Simulation summary

Calculations on a (001)-oriented surface of α-tungsten disilicide (slab thickness = 3.9 Å) with r2SCAN+SOC yield a WF of 4.57 eV. Experimentally, WSi2 (I4/mmm) has a work function of 4.7 eV (approximate mid-value of reported values).
Calculations on Zn2SeS in P-4m2 with PBEsol yield a static dielectric constant κ of 9.7.
Calculations on substitutional Hg on the Ga site in Li2IrGa in F-43m (1 in every 8 substituted) with LDA yield a density of states within about 0.4 eV of the Fermi energy of 0.288 states/eV per atom.
Calculations on substitutional Bi on the Te site in Hg2STe in R3m (1 in every 7 substituted) with PET-OMAD-S (machine-learned potential) yield a substitution energy E_sub of 1.01 eV.